## oxygen at the coherent Ir(111)//Ru(0001) interphase boundary, energetically preferred site, coverage of one solute per 0.77 nm², surface cells matched 1:1, misorientation 0°, Ru in-plane strains 0.5% and 0.5%
DFT-r2SCAN results
remark: an idealized interface, with no sites tried inside the Ru
shortest O-Ru distance from the solute: 1.95 Å
Bader charge of the O solute: -0.85 e
Voronoi volume of the O solute: 13.2 Å³

## O segregated to the (21-31) twin boundary of hcp Ru, most stable site, solute coverage of 1 atom per 0.93 nm²
DFT-r2SCAN results
shortest O-Ru distance from the solute: 1.97 Å
Bader charge of the O solute: -0.98 e
Voronoi volume of the O solute: 10.9 Å³